Calculated properties

crystal & symmetry & system & theory & theoretical E$_{gap}$ [eV] \\
\hline
Ti$_{6}$CO$_{2}$ (001) surface & Pnnm & 17.8 Å thick & r2SCAN+D3(BJ)-ATM & 0.0 \\
Ru2Rh2NiAl5 & - & (110) film, about 8 Å thick, with Cu for the outermost Ru & DFT-LDA & 0.0 \\
Sc4BiSe3 & Fmmm & - & HSE12 & 0.0 \\
BaSiSe3 & C2/m & (001) surface, 5.3 Å film & HSE & 3.6 \\
NaPSe3 & C2/m & (010) surface, 7.7 Å film & r²SCAN & 1.4 \\
Ni$_{4}$PdCoB$_{2}$ & Pm & - & HSE & 0.0 \\
NiPdLaSb$_{2}$ (100) surface & P4/nmm & 6.8 Å thick & r2SCAN+rVV10 & 0.0 \\
IrYCa & - & thin (110)-oriented layer, approximately 7 Å thick, with Sr on the outermost Ca sites & N12-SX & 0.0 \\